Computed values

compound; space group; system; theory; result
BeAg₂SiTe₄; I-4, tetragonal; -; a search for surface states (r²SCAN+rVV10); surface band gap (semilocal DFT) 0.50 eV
bismuth scandium oxide BiScO₄; P2/c, monoclinic; V_O; r²SCAN, against HSE06's band edges; "donor level below the CBM 0.88 eV; EA − EV 2.46 eV"
lithium palladium germanide Li₂PdGe; F-43m, cubic; -; r²SCAN+rVV10; mean atomic volume 13.5 Å³/atom
VMo4Ge3; I4/mcm; (100) surface; DFT (r2SCAN); r²SCAN adsorption energy E_ads of molecularly adsorbed NH₃ -1.02 eV
NdRh₂Sn₄ intermetallic; Pnma, orthorhombic; -; DFT (r2SCAN); E_f -0.66 eV atom⁻¹
barium ruthenium oxide Ba₃Ru₂O₉; R-3m, rhombohedral; (10-14) surface plane; DFT (r2SCAN); work function 5.06 eV
calcium gallium nitride Ca₅Ga₂N₄; Cmce, orthorhombic; -; DFT (r2SCAN); E_f -0.93 eV atom⁻¹
InZnON; Pca2₁, orthorhombic; -; r²SCAN+rVV10; "crystallographic density Dx 6.43 g/cm3; signed distance to the hull of all other phases (positive above) 32 meV/atom; crystal binding energy relative to isolated atoms 3.85 eV atom⁻¹"
Ta₄BTe₈; Pbam, orthorhombic; (1 0 0) surface plane; r²SCAN+rVV10; specific surface energy 0.44 J m-2
lithium protactinium oxide LiPa₃O₈; Pm-3m, cubic; -; DFT (r2SCAN); "crystallographic density Dx 9.13 g/cm3; signed distance to the hull of all other phases (positive above) -30 meV/atom; crystal binding energy relative to isolated atoms 7.32 eV atom⁻¹"
Au₂Ga₂Sn intermetallic; P6₃/mmc, hexagonal; (0001) surface plane; DFT (r2SCAN); work function 4.22 eV
LiCd₃ intermetallic; P6₃/mmc, hexagonal; -; DFT (r2SCAN); mean atomic volume 19.6 Å³/atom